{"formula": "short-circuited TiN(111)/Al0.67Sc0.33N(0001)/TiN(111) capacitor with a wurtzite film and Ti-terminated electrodes", "case": "8 cation planes thick, ordered alloy with zigzag chains of the rarer cation, at -2% biaxial strain, rock-salt TiN strained to fit the film, abrupt single-domain model", "xc": "RPBE on r²SCAN+rVV10 geometries", "remark": "the same calculation in HSE06 missed its lab check; the electrode is strained by up to 7.5%", "n-type Schottky barrier with polarisation pointing away from the interface [eV]": 0.81, "electron barrier Φe at the interface with positive bound polarization charge [eV]": 1.93, "hole Schottky barrier height with polarization pointing away from the interface [eV]": 2.49, "hole Schottky barrier height with polarization pointing toward the interface [eV]": 1.37}